SOGGA run on MnPtTe (space group R3m) finished: total magnetic moment per atom = 0.00 μB/atom
hybrid DFT (HSE06) run on CrCu2Pt9 (space group P4/mmm) finished: total magnetic moment per atom = 0.37 μB/atom
DFT (LDA) run on FeMnSe2 (space group P-4m2), uniaxial strain ε = +3% along [001] finished: total magnetic moment per atom = 0.81 μB/atom
r2SCAN+rVV10 run on cubic strontium ferromolybdate finished: total magnetic moment per atom = 0.40 μB/atom [measured: Sr2FeMoO6 (I4/m): saturation moment per atom 0.3 μB (magnetization)]
DFT (r2SCAN) run on RaCrS2 (space group P4/nmm), +1.5% biaxial strain in the (001) plane finished: total magnetic moment per atom = 1.00 μB/atom
hybrid DFT (HSE06) run on CsVAs2O7 (space group C2), +1.5% biaxial strain in the (010) plane finished: total magnetic moment per atom = 0.18 μB/atom
r2SCAN+D3(BJ) run on O (space group P42/mnm), at 4 GPa finished: total magnetic moment per atom = 1.00 μB/atom
MS2 run on Fe2Mo (space group P63/mmc), +1.5% (11-20) biaxial strain, out-of-plane dimension fixed finished: total magnetic moment per atom = 0.68 μB/atom
DFT (PBEsol) run on Cr2Pd3Pt5 (space group Pm), ferromagnetic configuration finished: total magnetic moment per atom = 0.44 μB/atom
DFT (PBEsol) run on C2N2TiV3 (space group P-6m2) finished: total magnetic moment per atom = 0.22 μB/atom
DFT (PBEsol) run on CuGaNi2 (space group P4/mmm), cell parameters taken from Ni2CuSn finished: total magnetic moment per atom = 0.00 μB/atom
DFT (LDA) run on Au2U (space group Cmmm), under biaxial strain of +2% in the (001) plane finished: total magnetic moment per atom = 0.00 μB/atom
mBEEF run on GeMn3 (space group Pm-3m), +4.5% shear deformation between [001] and [110] finished: total magnetic moment per atom = 1.77 μB/atom [measured: unstrained GeMn3 (D0_22, I4/mmm): saturation moment per atom 0.23 μB (298 K, composition Mn3.4Ge)]
vdW-DF2 run on Mn2IrCo2CuAl2 (space group P-4m2), P-4m2 order with 100% unlike pairs finished: total magnetic moment per atom = 0.97 μB/atom
DFT (PBEsol) run on Mn2NbTi (space group P4/mmm) finished: total magnetic moment per atom = 0.09 μB/atom
hybrid DFT (HSE06) run on Co5Mn4 (space group I4/mmm), uniaxial strain ε = +2.4% along [100] finished: total magnetic moment per atom = 2.64 μB/atom
DFT (PBEsol) run on Co3Ge2S2 (space group R-3m), +4.5% shear strain between [0001] and [1-100] finished: total magnetic moment per atom = 0.06 μB/atom
DFT (PBEsol) run on CoCu7 (space group P-6m2), cell parameters taken from Cu7Ag finished: total magnetic moment per atom = 0.14 μB/atom
DFT (PBEsol) run on ε-iron carbide finished: total magnetic moment per atom = 1.37 μB/atom [measured: Fe3C (cementite, Pnma): saturation moment per atom 1.2 μB (291 K, average per Fe atom at 18 C)]
OFR2 run on AlB2-type MnB2 (space group P6/mmm), +3.38% shear strain between [1-100] and [0001] finished: total magnetic moment per atom = 0.00 μB/atom [measured: unstrained MnB2 (P6/mmm): saturation moment per atom 0.19 μB (per Mn atom, corrected for Mn3B4 impurity)]
BEEF-vdW run on CoIrRu (space group P3m1), under an applied pressure of 12 GPa finished: total magnetic moment per atom = 0.56 μB/atom
DFT (PBEsol) run on GdCdGa (space group P63/mmc), on the lattice of GdZnGa finished: total magnetic moment per atom = 2.42 μB/atom
MS-PBEl run on FeLa3MnO14Sb3 (space group R-3m) finished: total magnetic moment per atom = 0.41 μB/atom
v2-sregTM run on Au4Ni3 (space group Cm) finished: total magnetic moment per atom = 0.20 μB/atom